AM05 gives CdLi2Pd (space group Fm-3m) a N(E) within ~0.4 eV of EF of 0.306 states/eV per atom.

r2SCAN gives fcc Al a N(E) within ~0.4 eV of EF of 0.383 states/eV per atom.

PBE gives Al4CuTi (space group Cmmm) a N(E) within ~0.4 eV of EF of 0.459 states/eV per atom.

PBEsol predicts that the point defect Va_{C} (q = 0) in AlCNbTi (space group P-6m2) (32-atom supercell) has a N(E) within ~0.4 eV of EF of 0.471 states/eV per atom.

r2SCAN predicts that the point defect Va_{Ni} (q = 0) in LaNiSi (space group I41md) (30-atom supercell) has a N(E) within ~0.4 eV of EF of 0.728 states/eV per atom.

LDA gives CHf3N2 (space group P2/m) a N(E) within ~0.4 eV of EF of 0.255 states/eV per atom.

LDA gives InS2Ta (space group P3m1) a N(E) within ~0.4 eV of EF of 0.346 states/eV per atom.

PBEsol gives As substituting for C in In2CO (space group P-6m2) (1 in 8) a N(E) within ~0.4 eV of EF of 0.071 states/eV per atom.